DFT results

crystal	symmetry	theory	result	expt.
orthorhombic YNdO₃	Pnma	r2SCAN	density 6.28 g/cm³	-
monoclinic bismuth disulfide (BiS₂)	C2/m	r2SCAN+rVV10	density 5.66 g/cm³; energy above competing phases 82 meV/atom; cohesive energy 3.20 eV/atom	-
triclinic V₂Ti₂CrO₈	P1	r2SCAN+U	density 4.74 g/cm³; energy above competing phases 39 meV/atom	-
monoclinic InBiS₂	P2₁/m	optB86b-vdW	density 6.14 g/cm³; energy above competing phases 23 meV/atom; states at Fermi level 0.15 per eV per atom	-
monoclinic Mn₃La	Pm	r2SCAN	density 5.95 g/cm³; energy above competing phases 127 meV/atom; cohesive energy 3.30 eV/atom; states at Fermi level 0.80 per eV per atom	-
rhombohedral W₂BaNa₂O₈	R-3	r2SCAN	density 5.71 g/cm³; energy above competing phases 56 meV/atom; cohesive energy 5.83 eV/atom	-
TiCoBe2	I4/mmm	r2SCAN	density 5.00 g/cm³; cohesive energy 4.46 eV/atom; states at Fermi level 0.419 per eV per atom	-
tetragonal TiMnN₂	I-42d	r2SCAN	density 4.53 g/cm³; energy above competing phases 29 meV/atom; cohesive energy 5.61 eV/atom	-
Zr7N6Cl2	P-3m1	r2SCAN	density 6.26 g/cm³; energy above competing phases 38 meV/atom; cohesive energy 6.66 eV/atom; states at Fermi level 0.35 per eV per atom	-
rhombohedral lead zirconate	R3m	r2SCAN+rVV10	density 7.89 g/cm³; cohesive energy 6.29 eV/atom	PbZrO3 (Pbam): density 8.3 g/cm³
monoclinic Li₂I₃	C2/m	r2SCAN+D4	density 4.30 g/cm³; energy above competing phases 29 meV/atom	-
triclinic gadolinium metaborate (GdB₃O₆)	P-1	r2SCAN	density 4.16 g/cm³; cohesive energy 6.86 eV/atom	-
RbCuHfS3	Cmcm	r2SCAN+rVV10	density 5.35 g/cm³; energy above competing phases -111 meV/atom; cohesive energy 4.97 eV/atom	-
monoclinic Y₄Ba₄K₈Se₁₁SI₃Br	Pm	r2SCAN	density 3.96 g/cm³; cohesive energy 4.11 eV/atom	-
Mg4NiGe	Cmce	r2SCAN	density 3.25 g/cm³; energy above competing phases 50 meV/atom; cohesive energy 2.75 eV/atom; states at Fermi level 0.42 per eV per atom	-
inverse spinel magnesium gallate	Imma	r2SCAN	density 5.35 g/cm³; cohesive energy 5.07 eV/atom	MgGa2O4 (spinel, Fd-3m): density 5.298 g/cm³ (X-ray density)
hexagonal LiC₈	P6/mmm	r2SCAN	density 2.18 g/cm³; energy above competing phases 4 meV/atom; cohesive energy 6.96 eV/atom; states at Fermi level 0.15 per eV per atom	-
hexagonal Hf₂Te₃	P6₃/mmc	rev-vdW-DF2	density 9.15 g/cm³; energy above competing phases 88 meV/atom; states at Fermi level 1.00 per eV per atom	-
monoclinic CuLiF₄	P2₁/c	r2SCAN	density 3.96 g/cm³; energy above competing phases -7 meV/atom; cohesive energy 3.69 eV/atom	-
Na2AlTaO5	Cc	r2SCAN	density 5.14 g/cm³; energy above competing phases 20 meV/atom; cohesive energy 5.94 eV/atom	-
trigonal ordered Mg₀.₁₂₅Zn₀.₈₇₅O	P3m1	r2SCAN	density 5.36 g/cm³; energy above competing phases 12 meV/atom; cohesive energy 3.96 eV/atom	-
triclinic Os₂CoAs₆	P-1	r2SCAN	density 9.92 g/cm³; energy above competing phases 14 meV/atom; cohesive energy 4.51 eV/atom	-
WS2	P31m	r2SCAN+rVV10	density 7.41 g/cm³; energy above competing phases 208 meV/atom; cohesive energy 5.56 eV/atom	WS2 (P63/mmc): cohesive energy 5.71 eV per atom (heats of formation); WS2 (phase not stated): density 7.5 g/cm³ (hexagonal)
triclinic RuAsSe	P-1	r2SCAN+rVV10	density 8.03 g/cm³; cohesive energy 4.68 eV/atom	RuAsSe (arsenopyrite type, P21/c): density 8.11 g/cm³ (298 K, X-ray density)
ZnInAlO4	P2/m	r2SCAN	density 5.75 g/cm³; energy above competing phases 46 meV/atom; cohesive energy 4.97 eV/atom	-
orthorhombic TiScB₄	Pmmm	r2SCAN	density 4.07 g/cm³; energy above competing phases 17 meV/atom; cohesive energy 6.56 eV/atom; states at Fermi level 0.22 per eV per atom	-
orthorhombic BaTe₂O₆	Cmcm	r2SCAN+rVV10	density 6.24 g/cm³; energy above competing phases -27 meV/atom; cohesive energy 4.45 eV/atom	-
monoclinic Ga₃Ni₈Ti	Pm	r2SCAN	density 8.74 g/cm³; energy above competing phases 31 meV/atom; cohesive energy 4.57 eV/atom; states at Fermi level 0.53 per eV per atom	-
orthorhombic Rh₂MnO₄	Pnma	r2SCAN+U	density 7.43 g/cm³; energy above competing phases 56 meV/atom	-
Ac4AsS3	R-3m	r2SCAN	density 7.56 g/cm³; energy above competing phases 5 meV/atom; cohesive energy 5.41 eV/atom; states at Fermi level 0.41 per eV per atom	-
FeHfTe	F-43m	r2SCAN+rVV10	density 11.14 g/cm³; energy above competing phases 249 meV/atom; cohesive energy 5.08 eV/atom	-
tetragonal Si₂BP	I-42d	r2SCAN	density 2.68 g/cm³; energy above competing phases 36 meV/atom; cohesive energy 4.93 eV/atom	-